Computed values

| Formula | Symmetry | System | Functional | Remark | Result |
|---|---|---|---|---|---|
| gaseous GeCl2(NEtMe)⁻ | - | singlet, anion of: dichloro(ethylmethylamido)germanium | ωB97X-D3(BJ) | - | Ge Hirshfeld charge 0.09 e; least positive chlorine partial atomic charge (Hirshfeld) -0.38 e; maximum Cl partial atomic charge (Hirshfeld) -0.35 e; net Hirshfeld charge on the ethylmethylamide ligand -0.35 e |
| gas-phase dissociative electron attachment e⁻ + Al(SiMe3)Cl2 → Al(SiMe3)Cl + Cl⁻ | - | - | r2SCAN-D4//ωB97X-D3(BJ) | not checked against measurements | thermodynamic threshold (T = 0 K) 1.37 eV |
| gaseous CuCp(C2Me2) | - | name: (2-butyne)(cyclopentadienyl)copper | PBE0-D3(BJ)//ωB97X-D3(BJ) | not checked against measurements; the ion is at best metastable; a dipole-bound anion wouldn't show in this basis | adiabatic EA 0.06 eV |
| monoclinic (P21/c) HfO2 with Sc on 6.25% of the cation sites and compensating vacancies on 1.56% of the O sites | - | clamped to the polar phase's (001) plane at 0% biaxial strain, in its own lowest orientation, one quasi-random Hf30Sc2O63 cell | r2SCAN+rVV10 | not checked against measurements | εr^S (static, mean) 17.1; ε⊥ at constant strain (long axis ∥ film normal, twofold axis in the film plane) 14.7; average ion-clamped dielectric constant ε∞ 4.57; smallest principal static relative permittivity, strain-clamped 14.3; median principal value of the static relative permittivity tensor, constant strain 18.2; largest principal static relative permittivity ε^S 18.7 |
| Y-doped polar orthorhombic (Pca2_1) ZrO2 with Y on 6.25% of cation sites, compensating vacancies on 1.56% and uncompensated vacancies on 3.12% of the O sites | - | fully relaxed, one Zr30Y2O61 SQS, lowest unconstrained polarization switching pathway found for 32 f.u. | HSE06 on r2SCAN+rVV10 geometries | not checked against measurements; the saddle is unconfirmed; a path that begins at a vacancy wasn't tried | ferroelectric switching barrier 43.2 meV per formula unit |
| monoclinic HfO2 | - | F_O, three-coordinate oxygen site, charge state +1, defect density 1 × 10^20 cm^-3, at 300 K, within the RTA, without electron-phonon scattering | r2SCAN + T-matrix and Boltzmann transport | this method missed its lab check on dopants that give free carriers; the defect's scattering is probably a little low; the host's anharmonic force constants fit less well than usual | ν at 50% cumulative κL 2.3 THz; phonon mean free path (MFP) at which cumulative κ reaches 50% of the total 42 nm |
| reaction HCl* → Cl* + H* on Ni/Si-terminated NiSi(111) precovered with 3.5 Cl per nm² | - | A = 1.16 nm² | harmonic transition-state theory on RPBE//rev-vdW-DF2 | the layer rearranges into a higher form than its reference, and a lower one may exist | log10 of the reverse rate coefficient in s⁻¹ per surface site at 300 °C, for unit coverages of the reacting species 3.7 |
| single-atom Zn on a free-standing graphene monolayer with a 4-atom vacancy (central C + 3 first neighbours) | - | - | r2SCAN+rVV10 | this method missed its lab check; a lower path may be missing | saddle-point energy for passing through, measured from the free-atom limit 0.57 eV; ΔETS for passing through the sheet (ref. bulk Zn) 2.26 eV; relative energy of the pass-through transition state (zero: adatom on pristine sheet) 0.72 eV |
| pristine AlN (10-10) facet | - | C atom (bonded to H and 2 C) of intact adsorbed acetylacetone (enol), at a coverage of 1.08/nm² | PBEsol ΔSCF on r2SCAN+rVV10 geometries | its lab check passed, but had no case like this; at best metastable, as a reacted form is lower | C 1s binding energy (referenced to the vacuum level of the adsorbate-free surface, calibrated to one measured line) 288.99 eV |
| ordered Hf0.5Zr0.5O2 | P-1 | F_O, ordered alloy, Wyckoff position 2i with 1 Hf, 2 Zr and 1 O neighbors at an average distance of 2.20 Å, chemical potentials of the pure elements | r2SCAN with HSE06 band edges | not checked against measurements | formation energy with the Fermi level at midgap -1.03 eV; q minimizing the formation energy E_f(q) at EF = Eg/2 above the VBM 1 e |
| gaseous GaF(OH)2 | - | - | PBE0-D3(BJ) | - | distance from the central Ga to the ligand F atom 1.746 Å; distance from the central Ga to the ligand O atom 1.753 Å; intrinsic atomic orbital charge on the central Ga 1.40 e; net atomic charge of the central gallium atom by Bader partitioning 1.94 e |
| TaNi2Te2 (tantalum nickel telluride) | Pnma | r²SCAN geometry, b < a < c setting | r2SCAN + Boltzmann transport with a constant mean free path | this method missed its lab check; without dispersion, so weakly bound layers or chains may lie too far apart; the mean Hall coefficient's sign depends on the scattering that is assumed; the bands' parts of the mean Hall coefficient nearly cancel, so unequal scattering could change even its sign; so anisotropic that a polycrystal's value can lie far from the mean; numerically unsure, as it hardly conducts in one direction | ordinary Hall effect (OHE) coefficient in a weak a-axis magnetic field at 295 K (negative for electrons) 8.26 ×10⁻¹⁰ m³/C; initial slope dρ_H/dB of the ordinary Hall resistivity for B ∥ b at 295 K (negative if electron-like) -15.9 ×10⁻¹⁰ m³/C; 295 K low-field ordinary Hall coefficient (B along c, electrons negative, holes positive) 6.00 ×10⁻¹⁰ m³/C; direction-averaged initial slope dρ_H/dB of the ordinary Hall resistivity at 295 K (negative if electron-like) -0.533 ×10⁻¹⁰ m³/C |
| perovskite PrScO3 | - | stress-free, space group Pnma, pseudocubic axes a ≤ b ≤ c | GGA-PBEsol | - | a 4.000 Å; lattice constant b 4.016 Å; c-axis length 4.016 Å; cell volume per formula unit 64.48 Å3 |
| wurtzite Al0.67Sc0.33N doped with Si (6.25% of cation sites), charge-compensated by cation vacancies (2.08% of cation sites) | - | fully relaxed, one Al28Sc16Si3N48 SQS, lowest unconstrained polarization switching pathway found for 48 f.u. | r²SCAN | not checked against measurements | ferroelectric switching barrier 66.0 meV per formula unit |
| non-crystalline Si2N2O | - | reaction Si-O + NH3 → Si-NH2 + H-O of one molecule with one Si-O bond, one typical bond, r = 1.61 Å, θ(Si–O–Si) = 163°, nearest neighbors of attacked Si: 1 O and 3 N, of leaving O: 2 Si | transition-state theory on r2SCAN+rVV10 | not checked against measurements; a learned potential made the glass; other bonds change too; may be several orders of magnitude too high; the highest of 2 saddles; includes the molecule's move from another atom, where it may react more easily; a higher saddle may lie on the way; no tunnelling or back reaction | decadic logarithm of the rate coefficient in s⁻¹ for a molecule in the site neighbouring the bond at 25 °C -46.4 |
| TiN(100) (clean surface) | - | bis(ethylbenzene)molybdenum adsorbed on a full inhibitor layer of ethanol (bound by EtOH → C2H5O* + ½ H2; 6.7 per nm²), less one molecule per cell,, supercell area of 1.78 nm² | r2SCAN+rVV10 | not checked against measurements | non-dissociative adsorption energy (negative if bound) -0.89 eV |
| the gas-phase dissociation AlMe(OSiMe3) → Al(OSiMe3) + CH3 | - | - | PBE0-D3(BJ)//ωB97X-D3(BJ) | not checked against measurements | bond dissociation energy (BDE) at 0 K 1.47 eV |
| gas-phase dissociation Si(SiMe3)F2 → Si(SiMe3)F + F | - | - | ωB97M-V//ωB97X-D3(BJ) | not checked against measurements | bond dissociation energy (BDE) at 0 K 5.47 eV |
| isolated system of one neutral krypton atom and one neutral hafnium atom | - | lowest-energy state found, zero impact parameter, as a function of c.m. collision energy | scalar-relativistic Hartree-Fock | not checked against measurements; lacks spin-orbit coupling, which matters here | distance of closest approach r0 at E = 1 eV 2.715 Å; distance of closest approach r0 at E = 3 eV 2.253 Å; distance of closest approach r0 at E = 10 eV 1.863 Å; distance of closest approach r0 at E = 30 eV 1.536 Å; distance of closest approach r0 at E = 100 eV 1.201 Å |
| a shorted capacitor of polar (Pca21) ZrO2 (001) between V-ended VN(111) electrodes | - | 8 cation planes thick, rock-salt VN strained to fit the film, abrupt single-domain model, polarization counted from cubic fluorite | r2SCAN+rVV10 | the same calculation in HSE06 missed its lab check; the electrode is strained by up to 5.0% | n-type SBH (polarization away from the interface) 1.19 eV; n-type SBH (polarization into the interface) 1.39 eV; EF − EV at the interface that the polarisation points away from 3.23 eV; EF − EV at the interface that the polarisation points towards 3.04 eV |
| gas-phase oxidative addition MoCp(CO)(NO) + CH4 → MoH(CH3)Cp(CO)(NO) | - | - | ωB97M-V//ωB97X-D3(BJ) (ωB97X-V for some structures) | this method missed its lab check on transition metals' reaction enthalpies | ΔrH(298 K) -35.0 kJ/mol; Gibbs free energy of reaction at 100 °C and 1 bar 20.9 kJ/mol; Gibbs free energy of reaction at 200 °C and 1 bar 35.7 kJ/mol; Gibbs free energy of reaction at 300 °C and 1 bar 50.2 kJ/mol; Gibbs free energy of reaction at 400 °C and 1 bar 64.5 kJ/mol |
| diamond cubic Si | - | Ga_Si–B_Si center, charge -1, spin 1/2, about C3v symmetry, nucleus: B with 3 Si at 2.05 Å and 1 Ga at 2.32 Å, part of the defect and with the most spin | r2SCAN on HSE06 geometries | probably depends on the cell's size | ¹¹B quadrupolar coupling constant CQ 1.02 MHz; net unpaired spin inside the atomic Voronoi polyhedron 0.191 electrons |
| gaseous PtMe(cod)⁻ | - | singlet, rearranged, anion of: (1,5-cyclooctadiene)(methyl)platinum | ωB97X-D3(BJ) | - | vibrational zero-point energy 5.886 eV |
| amorphous SiO2 with 4.1 OH per nm² | - | (cyclopentadienyl)tris(dimethylamido)hafnium adsorbed on a full inhibitor layer of methanesulfonic acid (bound by MeSO3H + OH* → CH3SO3* + H2O; 3.4 per nm²), less one molecule per cell,, 1.45 nm² cell | transition-state theory on optB88-vdW//r2SCAN+rVV10 | not checked against measurements; one patch of a glass that a learned potential made; the slab has a lower form; with estimated vibrations | Arrhenius activation energy for molecular desorption (250 °C) 0.93 eV; log10(k_des/s⁻¹) for molecular desorption at 150 °C 8.0; log10(k_des/s⁻¹) for molecular desorption at 250 °C 10.1; log10(k_des/s⁻¹) for molecular desorption at 350 °C 11.6 |